Calculated properties

Compound	Space group	System	Functional	Remark	Result	measured
Ni2CuAl4	I4/mmm	on the lattice of Ni2CuZn4	DFT (r2SCAN)	-	DOS within ~0.2 eV of EF 0.328 states/eV per atom; maximum spin magnetic moment on a single atom 0.000 μ_B	-
SrCaIr4Ge4	Cmmm	+1% biaxial strain in the (001) plane	BEEF-vdW	-	DOS within ~0.2 eV of EF 0.280 states/eV per atom; strain energy 2.320 meV atom⁻¹; mean in-plane stress σ∥ (positive = tensile) 2.067 GPa	-
Zr2Sn	I4/mmm	on the lattice of Ta2Sn	DFT (r2SCAN)	-	DOS within ~0.2 eV of EF 0.646 states/eV per atom; average electron speed at the Fermi level 3.610 10⁵ m/s	-
ScZr3	P-6m2	-	r²SCAN+SOC	-	DOS within ~0.2 eV of EF 1.021 states/eV per atom; average electron speed at the Fermi level 2.432 10⁵ m/s	-
MgLa2YN	P4/mmm	on the lattice of MgLa2InN	PBEsol+SOC	-	DOS within ~0.2 eV of EF 1.092 states/eV per atom	-
Lu3ZrO	Pm-3m	-	DFT (r2SCAN)	-	DOS within ~0.2 eV of EF 1.275 states/eV per atom; G_VRH 36.39 GPa; E_VRH 95.43 GPa; c11 106.7 GPa; c12 72.94 GPa; c44 60.46 GPa	-
Au2Cu	I4/mmm	-	optB88-vdW	doubtful: it relaxed to a cell whose proportions differ from the given one's by over 8%	DOS within ~0.2 eV of EF 0.282 states/eV per atom; average electron speed at the Fermi level 11.38 10⁵ m/s	-
Sr2GaSi	Amm2	-	HSEsol	-	DOS within ~0.2 eV of EF 0.299 states/eV per atom; average electron speed at the Fermi level 4.407 10⁵ m/s	-
La2PdSi3	Pmm2	-	optB88-vdW	-	DOS within ~0.2 eV of EF 0.422 states/eV per atom	-
Sc2RuNi	P4/mmm	-	OFR2	-	DOS within ~0.2 eV of EF 0.383 states/eV per atom; average electron speed at the Fermi level 4.451 10⁵ m/s	-
Ta3Nb4	I4/mmm	-	AM05	-	DOS within ~0.2 eV of EF 1.503 states/eV per atom	-
MnCo2Al	Fm-3m	-1.2% biaxial strain in the (111) plane	PBEsol+SOC	-	DOS within ~0.2 eV of EF 0.522 states/eV per atom; maximum spin magnetic moment on a single atom 2.607 μ_B; maximum absolute local orbital moment 0.015 μ_B	-
ScAgCd2	Fm-3m	-	DFT (r2SCAN)	-	DOS within ~0.2 eV of EF 0.426 states/eV per atom; average electron speed at the Fermi level 5.929 10⁵ m/s	-
SrLaCo2N2	P-4m2	on the lattice of SrLaRh2N2	TPSS	-	DOS within ~0.2 eV of EF 0.552 states/eV per atom; spin polarisation in the vicinity of the Fermi level -79.49 %; maximum spin magnetic moment on a single atom 1.520 μ_B	-
YCoZnAl2	I4mm	-	DFT (r2SCAN)	-	DOS within ~0.2 eV of EF 0.738 states/eV per atom	-
NiInAs	P4/nmm	-	DFT-PBEsol	-	DOS within ~0.2 eV of EF 0.416 states/eV per atom; ħω_p (directional average) 4.819 eV; ab-plane unscreened plasma frequency 4.758 eV; c-axis Drude plasma frequency 4.938 eV; ρ × λ (directional average) 13.31 10⁻¹⁶ Ω m²; ρ0λ within the basal plane 13.98 10⁻¹⁶ Ω m²	-
Sc2Cu2C	R-3m	-	hybrid DFT (HSE06)	-	DOS within ~0.2 eV of EF 0.338 states/eV per atom	-
V2GaC	R3m	-	hybrid DFT (HSE06)	-	DOS within ~0.2 eV of EF 0.423 states/eV per atom; average electron speed at the Fermi level 4.140 10⁵ m/s	-
ScRuNiSn	F-43m	-	WC	-	DOS within ~0.2 eV of EF 0.759 states/eV per atom; average electron speed at the Fermi level 3.593 10⁵ m/s	-
Zr2AuAs4	P-4m2	-	HSE12s+SOC	-	DOS within ~0.2 eV of EF 0.176 states/eV per atom	-
ZrPdGa	P-6m2	on the lattice of NbPdGa	hybrid DFT (HSE06)	doubtful	DOS within ~0.2 eV of EF 0.425 states/eV per atom	-
CoPt3	C2/m	+3.6% biaxial strain in the (001) plane, other dimensions held	HSE12s	-	DOS within ~0.2 eV of EF 0.430 states/eV per atom; spin polarisation in the vicinity of the Fermi level -35.47 %; maximum spin magnetic moment on a single atom 2.677 μ_B; strain energy 52.19 meV atom⁻¹; mean in-plane stress σ∥ (positive = tensile) 14.22 GPa	unstrained CoPt3 (Cu3Au type, Pm-3m): ordered moment = 1.64 μB (for Co, atomically ordered)
VSnS3Se	P3m1	on the lattice of VPtS3Se	rVV10+SOC	-	DOS within ~0.2 eV of EF 0.306 states/eV per atom; maximum spin magnetic moment on a single atom 1.150 μ_B; maximum absolute local orbital moment 0.013 μ_B	-
MnAu5	P-62m	at 9 GPa	hybrid DFT (HSE06)	-	DOS within ~0.2 eV of EF 0.262 states/eV per atom; spin polarisation in the vicinity of the Fermi level -15.36 %; maximum spin magnetic moment on a single atom 4.543 μ_B	-
YRhPtAu	Pmmm	-	r²SCAN+SOC	-	DOS within ~0.2 eV of EF 0.687 states/eV per atom; average electron speed at the Fermi level 3.662 10⁵ m/s	-
corundum-type V2O3	R-3c	-	rVV10	-	DOS within ~0.2 eV of EF 0.678 states/eV per atom; spin polarisation in the vicinity of the Fermi level 54.89 %; maximum spin magnetic moment on a single atom 1.149 μ_B	ordered moment = 1.2 μB (for V)
Cu3Ir4Pb2	P-3m1	-	hybrid DFT (HSE06)	-	DOS within ~0.2 eV of EF 0.400 states/eV per atom	-
Pd	Fm-3m	+0.8% uniaxial strain along [111]	r²SCAN-L	-	DOS within ~0.2 eV of EF 2.310 states/eV per atom; average electron speed at the Fermi level 2.733 10⁵ m/s; ħω_p (directional average) 6.987 eV; ab-plane unscreened plasma frequency 7.048 eV; c-axis Drude plasma frequency 6.863 eV; ρ × λ (directional average) 4.559 10⁻¹⁶ Ω m²	unstrained Pd (Fm-3m): plasma energy = 5.67 eV (from infrared Drude fit, optical), plasma energy = 5.5 eV
Mg3Au4Zn	P4/mmm	-	DFT (r2SCAN)	-	DOS within ~0.2 eV of EF 0.263 states/eV per atom	-
CaLaNi2As2	P-3m1	-	MS1	-	DOS within ~0.2 eV of EF 0.367 states/eV per atom	-
Ti4PtAg	P4/mmm	-	r²SCAN+SOC	-	DOS within ~0.2 eV of EF 0.530 states/eV per atom	-
AlW4	I4/m	-	hybrid DFT (HSE06)	-	DOS within ~0.2 eV of EF 0.352 states/eV per atom	-